First-principles data

SnGe7Si2 (space group R3m), Ga substituting for Si (next to 4 Ge), 25% Ga | PBEsol | DOS within ~0.4 eV of E_F: 0.122 states/eV per atom
Be2Si2As3P (space group Pm, No. 6) | PBEsol | DOS within ~0.4 eV of E_F: 0.087 states/eV per atom | mixing enthalpy with respect to R3m BeSiP2 and R3m BeSiAs2: 15.81 meV per atom
MoTaCN (space group P-6m2, No. 187), neutral Mo_Ta center (next to 6 N), 32-atom cell | r²SCAN | DOS within ~0.4 eV of E_F: 0.384 states/eV per atom
GeSi9C4 (space group Cm, No. 8), neutral Si_i center, 42-atom cell | LDA | DOS within ~0.4 eV of E_F: 0.131 states/eV per atom
TiMo3Te8 (space group Pm) | LDA | DOS within ~0.4 eV of E_F: 0.445 states/eV per atom
Zr3C2 (space group R-3c, No. 167), Hf_Zr center, 16.7% Hf | MS2 | DOS within ~0.4 eV of E_F: 0.547 states/eV per atom
Ta2WMoP4 (space group Amm2), neutral P vacancy (next to 1 Mo, 4 Ta and 1 W), 24-atom cell | r2SCAN+D3(BJ)-ATM | DOS within ~0.4 eV of E_F: 0.429 states/eV per atom
HfVO4 (space group P21/c) | r²SCAN | DOS within ~0.4 eV of E_F: 0.379 states/eV per atom | electron spin polarization in an energy window around E_F: 99.96 % | largest single-site spin moment (m_max): 0.842 μ_B
spinel Co2NiS4 | PBEsol | DOS within ~0.4 eV of E_F: 0.524 states/eV per atom
fcc Ir | RPBE | DOS within ~0.4 eV of E_F: 0.933 states/eV per atom
NbTi7N8 (space group C2/m, No. 12), neutral V_Ti center (site 2 of 4), 32-atom cell | PBEsol | DOS within ~0.4 eV of E_F: 0.378 states/eV per atom
W2NbCN2 (space group P3m1, No. 156), Hf_Nb center, 1 in 4 | PBE | DOS within ~0.4 eV of E_F: 0.241 states/eV per atom
VTiSi4 (space group C2, No. 5), Mn_Ti center, 1 in 6 | r²SCAN | DOS within ~0.4 eV of E_F: 0.395 states/eV per atom | electron spin polarization in an energy window around E_F: -4.66 % | total magnetization of the cell: 2.743 μ_B | largest single-site spin moment (m_max): 2.628 μ_B
In2Ag9Au (space group P4/mmm, No. 123) | vdW-DF | DOS within ~0.4 eV of E_F: 0.314 states/eV per atom
BeGeAs2 (space group R3m) | PBEsol | DOS within ~0.4 eV of E_F: 0.074 states/eV per atom
Ca3Sr5 (space group I4/mmm, No. 139) | PBE | DOS within ~0.4 eV of E_F: 1.276 states/eV per atom
Mn2ZnSe4 (space group I4_1/amd, No. 141) | PBE | DOS within ~0.4 eV of E_F: 0.444 states/eV per atom | electron spin polarization in an energy window around E_F: 60.60 % | largest single-site spin moment (m_max): 3.769 μ_B
BiSb3Te6 (space group Cm, No. 8), neutral V_Te center (site 2 of 6), 30-atom cell | revPBE | DOS within ~0.4 eV of E_F: 0.152 states/eV per atom
Nb2TaHfN4 (space group P3m1, No. 156), neutral Ta_Nb center (site 1 of 2), 32-atom cell | PBEsol | DOS within ~0.4 eV of E_F: 0.235 states/eV per atom
Nb (space group Im-3m), Mn substituting for Nb, 12.5% Mn | LDA | DOS within ~0.4 eV of E_F: 1.102 states/eV per atom
TaWSe2Te2 (space group P3m1), Sb substituting for Te (next to 3 Ta), 1 in 8 | r2SCAN+D3(BJ) (remark: doubtful: the average over energy may be far from the value at the Fermi level itself, and can even change the other way) | DOS within ~0.4 eV of E_F: 0.359 states/eV per atom
VGe3 (space group Pm-3n, No. 223), Al_Ge center, 1 in 24 | PBE | DOS within ~0.4 eV of E_F: 0.613 states/eV per atom | electron spin polarization in an energy window around E_F: -9.98 % | total magnetization of the cell: 13.61 μ_B | largest single-site spin moment (m_max): 1.491 μ_B
hexagonal InSc3 | PBEsol (remark: doubtful) | DOS within ~0.4 eV of E_F: 1.402 states/eV per atom
MoW2C3 (space group Cm, No. 8) | SCAN | DOS within ~0.4 eV of E_F: 0.165 states/eV per atom